Q: What does r2SCAN+SOC give for monoclinic Pb2Rb2CsBr7 (C2/m)?
A: The valence-band spin splitting Δv is 0.00 meV, the linear spin-splitting coefficient for holes is 0.00 eV Å, the conduction-electron spin splitting is 0.00 meV and the conduction-band spin-splitting coefficient α is 0.00 eV Å.

Task: estimate the r2SCAN+SOC result for (C6H8N4)I2 (C2/m).
Answer: valence-band spin splitting Δv 0.00 meV, linear spin-splitting coefficient for holes 0.00 eV Å, conduction-electron spin splitting 0.00 meV and conduction-band spin-splitting coefficient α 0.00 eV Å

Q: What does r2SCAN+SOC give for triclinic Zr2Ba5N6 (P-1)?
A: The valence-band spin splitting Δv is 0.00 meV, the linear spin-splitting coefficient for holes is 0.00 eV Å, the conduction-electron spin splitting is 0.00 meV and the conduction-band spin-splitting coefficient α is 0.00 eV Å.

Task: estimate the r2SCAN+SOC result for tetragonal RaTe3 (P-421m).
Answer: valence-band spin splitting Δv 2 meV, linear spin-splitting coefficient for holes 0.13 eV Å, conduction-electron spin splitting 35 meV and conduction-band spin-splitting coefficient α 0.59 eV Å

Q: What does r2SCAN+SOC give for triclinic C13H12Cl2O6Zn (P-1)?
A: The valence-band spin splitting Δv is 0.00 meV, the linear spin-splitting coefficient for holes is 0.00 eV Å, the conduction-electron spin splitting is 0.00 meV and the conduction-band spin-splitting coefficient α is 0.00 eV Å.

Task: estimate the r2SCAN+SOC result for triclinic GaAg2YS4 (P1).
Answer: valence-band spin splitting Δv 0.00 meV, linear spin-splitting coefficient for holes 0.05 eV Å and conduction-electron spin splitting 0.00 meV

Q: What does r2SCAN+SOC give for Rb2Ga2Se3 (C2/m)?
A: The valence-band spin splitting Δv is 0.00 meV, the linear spin-splitting coefficient for holes is 0.00 eV Å, the conduction-electron spin splitting is 0.00 meV and the conduction-band spin-splitting coefficient α is 0.00 eV Å.

Q: What does r2SCAN+SOC give for tetragonal Cu2LiNaF8 (I422)?
A: The valence-band spin splitting Δv is 0.00 meV and the conduction-electron spin splitting is 0.00 meV.

Task: estimate the r2SCAN+SOC result for tetragonal HfAg4Se4 (I-42m).
Answer: valence-band spin splitting Δv 63 meV, linear spin-splitting coefficient for holes 0.70 eV Å and conduction-electron spin splitting 0.00 meV

Q: What does r2SCAN+SOC give for monoclinic C16H16BrNO5 (P21)?
A: The valence-band spin splitting Δv is 0.00 meV and the conduction-electron spin splitting is 0.00 meV.

Q: What does r2SCAN+SOC give for monoclinic BiAg2LaS4 (P2/m)?
A: The valence-band spin splitting Δv is 0.00 meV, the linear spin-splitting coefficient for holes is 0.00 eV Å, the conduction-electron spin splitting is 0.00 meV and the conduction-band spin-splitting coefficient α is 0.00 eV Å.

Task: estimate the r2SCAN+SOC result for AsSe2 (P21).
Answer: valence-band spin splitting Δv 7 meV and conduction-electron spin splitting 0.00 meV